First-principles data

crystal  symmetry  case  method  theoretical energy of the lowest unoccupied state relative to the highest occupied state [eV]
InGaAlSb3  #1  neutral vacancy on the In sublattice (site 2 of 2), simulation box of 24 atoms  DFT (PBE)  0.000
In3Al3P2Sb4  P3m1  neutral P vacancy (site 2 of 2), 36-atom cell  r2SCAN meta-GGA  0.000
O3-type sodium thiochromite  #166  neutral vacancy on the S sublattice, simulation box of 28 atoms  DFT-LDA  0.084
CdZnO2  #156  Al-on-Cd substitution (site 2 of 3), 1 out of 12  DFT (PBE)  0.000
In6PAs5  #8  neutral vacancy on the In sublattice (site 3 of 6), simulation box of 36 atoms  BLYP  0.000
Ir2ZnB2  I4/mmm  -  HSE06 hybrid DFT  0.000
SiGe11  #156  -  GFN1-xTB (tight binding)  0.000
TlGaSSe  #187  Pb-on-Ga substitution, 5.56% Pb-doped  rVV10  0.000
In2GaSb3  #8  -  r2SCAN+D3(BJ)  0.037
WMoSeTe3  P3m1  neutral Te vacancy (site 3 of 3), 24-atom cell  HSE06@PBE  0.595
GST225  #8  -  rev-vdW-DF2  0.000
thallium monoiodide  #139  neutral vacancy on the I sublattice, biaxial ε_∥ = +1% on (001), 32 atoms/cell  r2SCAN meta-GGA  0.000